{"compound": "4H-SiC", "space_group": "P63mc", "system": "Cr on Si's site, 4H polytype, charge 0, spin 1, on the quasi-cubic site of Si, about C3v symmetry, nucleus: C with 4 Si at 1.88 to 1.89 Å, 3.64 Å from the atom with the most spin, mean of 6 alike", "method": "HSE06", "¹³C isotropic hyperfine parameter a_iso [MHz]": 0.28, "dipolar part of the ¹³C hyperfine interaction, (A∥ − A_iso)/2 [MHz]": 0.47, "integrated spin magnetization in the atom's Voronoi volume [electrons]": 0.000}